{"compound": "Al₅Ru", "space_group": "P-3m1", "method": "PET-OMat-S (machine-learned potential)", "lowest optical phonon frequency at Γ (imaginary shown as negative) [cm^-1]": 60.61}
{"compound": "Al3As2Bi", "space_group": "Imm2", "system": "on the lattice of Al3As2Sb", "method": "N12", "lowest optical phonon frequency at Γ (imaginary shown as negative) [cm^-1]": 55.90}
{"compound": "InHgZrHf", "space_group": "I4/mmm", "system": "at 15 GPa", "method": "SevenNet-0 (machine-learned potential)", "lowest optical phonon frequency at Γ (imaginary shown as negative) [cm^-1]": 85.15}
{"compound": "AlCu₂", "space_group": "I4/mmm", "system": "on the lattice of Au2Al", "method": "optB88-vdW", "lowest optical phonon frequency at Γ (imaginary shown as negative) [cm^-1]": 80.86}
{"compound": "V2C", "space_group": "P-31m", "method": "SOGGA11", "lowest optical phonon frequency at Γ (imaginary shown as negative) [cm^-1]": 180.9}
{"compound": "Sn₃AgAu₄", "space_group": "Pmm2", "system": "+2% uniaxial strain along [001], other dimensions held", "method": "r2SCAN meta-GGA", "lowest optical phonon frequency at Γ (imaginary shown as negative) [cm^-1]": 28.09}
{"compound": "Ga₃InSb₂As₂", "space_group": "P3m1", "method": "PET-OMat-S (machine-learned potential)", "remark": "metallic, and in good metals electrons carry most of the heat; the lattice part leaves out scattering by electrons, so may be too high", "lowest optical phonon frequency at Γ (imaginary shown as negative) [cm^-1]": 35.10, "isotropic average of the lattice thermal conductivity tensor at 300 K [W m-1 K-1]": 13.60, "basal-plane (⊥ c) lattice thermal conductivity at T = 300 K [W m-1 K-1]": 14.28, "lattice thermal conductivity κL along c at 300 K [W m-1 K-1]": 12.23, "average κL at 300 K (isotopically pure) [W m-1 K-1]": 13.74}
{"compound": "trimanganese silicide", "space_group": "Pm-3n", "system": "on the lattice of Mo3Si", "method": "HSE06 hybrid DFT", "remark": "doubtful", "lowest optical phonon frequency at Γ (imaginary shown as negative) [cm^-1]": 80.41}